Simulation summary

1. rubidium cerium protactinium sulfide (Rb2CePaS4) [#10]: r2SCAN+rVV10 Ce-site μ_spin magnitude (incl. SOC) 1.07 μ_B, Pa-site μ_spin magnitude (incl. SOC) 1.11 μ_B